{"formula": "α-cristobalite SiO2(101) surface with 4.9 single silanols/nm²", "case": "etch step (*O)SiF3 + HF(g) + NH3(g) → *OH + NH3(g) + SiF4(g) (HF breaking the last Si-O back bond, with NH3 as the proton's relay), in-plane cell area of 1.63 nm²", "xc": "transition-state theory on rev-vdW-DF2//r2SCAN+rVV10", "remark": "r2SCAN+rVV10 missed its lab check on barriers; a barrierless path may exist; a higher saddle may lie on the way; a lower path may exist; a proton is already shared or passed in the adsorbed state; the products lie above the transition state; the saddle covers only a later part of the step", "base-10 logarithm of the first-order rate constant in s⁻¹ for reaction of the adsorbed reactant at 25 °C": 2.4, "base-10 logarithm of the first-order rate constant in s⁻¹ for reaction of the adsorbed reactant at 250 °C": 7.3, "base-10 logarithm of the first-order rate constant in s⁻¹ for reaction of the adsorbed reactant at 600 °C": 10.0}